According to r²SCAN+U, WLiO2 (No. 15) has a bulk modulus K of 100 GPa.
At the r2SCAN level, Li2Zn3O4 (I-43m) shows a bulk modulus K of 118 GPa.
According to r²SCAN+rVV10, InSb3S6 (No. 11) has a bulk modulus K of 22 GPa.
According to r2SCAN, Fe3Co2Ir3 (P4/mmm) has a bulk modulus K of 248 GPa.